DFT results

We ran DFT (r2SCAN) on RhIr2Al3 in P4/mmm, no. 123 and found that its electronic DOS in a window of about ±0.2 eV centered on the Fermi energy is 0.207 states/eV per atom, its free-carrier plasma energy averaged over all directions is 4.284 eV, its basal-plane Drude plasma energy ħω_p is 4.309 eV, its c-axis unscreened plasma energy is 4.234 eV, its direction-averaged ρλ is 21.80 10⁻¹⁶ Ω m² and its ρλ figure of merit for basal-plane transport is 20.19 10⁻¹⁶ Ω m².
We ran DFT (r2SCAN) on Hf3MoN4 in I4/mmm, no. 139 and found that its electronic DOS in a window of about ±0.2 eV centered on the Fermi energy is 0.495 states/eV per atom.
When CuF3 in R-3c (-1.2% biaxial strain in the (10-10) plane) is calculated with DFT (r2SCAN), the volume per atom is 12 Å³/atom.
When RbAlSiO4 in I-4, no. 82 (on the lattice of KAlSiO4) is calculated with DFT (r2SCAN), the average distance from each atom to its closest neighbor is 1.802 Å and the ⟨dNN⟩ (Rb site, 4-fold coordination) is 2.846 Å.
When Mg3Ir2RuIn3 in P-62m is calculated with DFT (PBEsol), the computed bandgap is 0.0 eV.
When B1 SrO is calculated with RPA@r2SCAN, the ΔEf is -3.0 eV per atom. When it is measured, the formation enthalpy is -590.4 kJ/mol (298 K).
We ran TM on Mn3Mo in Immm and found that its net magnetization is 0.9 μB/atom.
We ran MACE-MPA-0 (machine-learned potential) on CaLa2YRu in P4/mmm and found that its stiffness matrix element C44 is 15.16 GPa, its Poisson's ratio (Voigt–Reuss–Hill average) is 0.317, its polycrystalline longitudinal sound velocity is 3.865 km s⁻¹, its polycrystalline transverse sound velocity is 2.000 km s⁻¹ and its Debye temperature ΘD from the average sound velocity is 203.8 K.
When CuAgTe4O10 in P-1, no. 2 is calculated with rVV10, the B0 is 45 GPa.
When W2TaAl3 in Cmmm, no. 65 is calculated with optB88-vdW, the volume per atom is 16 Å³/atom.
When CdSn3O4 in Amm2, no. 38 (-1% biaxial strain in the (001) plane) is calculated with vdW-DF2, the energy difference ΔE with respect to the unstrained lattice is 1.414 meV per atom and the direction-averaged in-plane stress σip (positive for tension) is -1.091 GPa.
We ran DFT (PBEsol) on Li2ZnBr4 in P-42m and found that its ΔEf is -1.4 eV per atom.